First-principles data

When a vacancy of Ti in tetragonal SrTiO3 in I4/mcm (charge -3, spin 1/2, about C1 symmetry, nucleus: Sr with 12 O at 2.60 to 3.05 Å, 3.05 Å from the atom with the most spin, mean of 2 alike) is calculated with r²SCAN on HSE06 geometries (remark: this charge is never the stable one; some of the distortion may be the host's own), the ⁸⁷Sr quadrupolar coupling constant CQ is 18.7 MHz and the spin density integrated over the atom's Voronoi cell is 0.000 electrons.